First-principles data

Task: estimate the DFT-r2SCAN result for the neutral calcium vacancy in Ga2CaS4 (space group Cccm, No. 66) (Ca-rich).
Answer: ΔM_tot 0.0 μB

Task: estimate the r2SCAN with HSE06 band edges result for the aluminum vacancy in ordered In0.5Al0.5N (space group Pna21, No. 33) (in equilibrium with the phases into which the crystal would decompose) (remark: further charges may be stable).
Answer: defect formation energy ΔHD,q (q = +3, EF = EV) 2.25 eV, defect formation energy ΔHD,q (q = +2, EF = EV) 3.32 eV, defect formation energy ΔHD,q (q = +1, EF = EV) 4.95 eV, defect formation energy ΔHD,q (q = 0, EF = EV) 6.60 eV, defect formation energy ΔHD,q (q = -1, EF = EV) 8.56 eV and defect formation energy ΔHD,q (q = -2, EF = EV) 10.87 eV

Q: What does DFT-r2SCAN give for a NdSr2SbO6(1 0 -1) slab (space group P21/c, No. 14) (top layer O, then O and O) (remark: 4f levels left out)?
A: The energy of filled surface states above the top of the valence band is 0.36 eV, the unoccupied surface-state depth (Ec − Ess) is 1.10 eV and the direction-averaged surface stress (tensile positive) is 1.6 N/m.

Q: What does r2SCAN with HSE06 band edges give for a fluorine-for-oxygen substitution in clinopyroxene MgGeO3 (site 8f at 0.12 0.26 0.12, in the growth that favours it most)?
A: The defect formation energy ΔHD,q (q = +1, EF = EV) is -1.85 eV, the defect formation energy ΔHD,q (q = 0, EF = EV) is 1.87 eV and the defect formation energy ΔHD,q (q = -1, EF = EV) is 5.64 eV.

Task: estimate the DFT-HSE06 result for Cl on S's site next to N on S's site in 2H-MoS2 (space group P63/mmc).
Answer: net spin moment at charge 0 0 μB and net spin moment at charge -1 1 μB

Task: estimate the DFT-r2SCAN result for a CeB2C(0001) slab (space group R-3m, No. 166) (top layer a half-occupied layer of Ce, then Ce and B6C3).
Answer: workfunction 2.49 eV

Q: What does r2SCAN+rVV10 give for a GeSiTe3(10-11) slab (space group P-31m, No. 162) (top layer Te, then Ge)?
A: The workfunction is 4.75 eV.

Q: What does DFT-r2SCAN give for a Pt8Mn(1 0 0) slab (space group I4/mmm, No. 139) (top layer 3 Pt, then 3 Pt)?
A: The workfunction is 5.40 eV.